First-principles data

With PBE, we obtain for α-magnesium (remark: doubtful) a density of states within about 0.4 eV of the Fermi level of 0.367 states/eV per atom. Calculations on the (11-20) face of Al4C2Si in R-3m, no. 166 (8.9 Å thick film) with PBE+D4 (remark: doubtful: it includes the strain energy of another functional's geometry) yield a surface energy of 1.44 J/m². With PBE, we obtain for CdZnSn2O6 in R3, no. 146 a volume of 12.7 Å³ per atom. With HSE06, we obtain for ScAlBr6 in R-3, no. 148 a calculated band gap of 3.15 eV. Calculations on the (100) face of Sr2ZrTiO6 in I4/m, no. 87 (11.2 Å thick film) with PBE yield an ionization potential of 6.22 eV. With HSE06@PBE, we obtain for the (11-20) surface of Al3Sb2As in P3m1 (6.4 Å film) a calculated smallest direct gap of 0.791 eV. With LDA, we obtain for Hf2AuAl3 in R-3m, no. 166 a density of states within about 0.4 eV of the Fermi level of 0.632 states/eV per atom. With PBEsol, we obtain for the (111) face of Mg2OsH6 in Fm-3m, no. 225 (15.3 Å thick film) an ionization potential of 5.20 eV.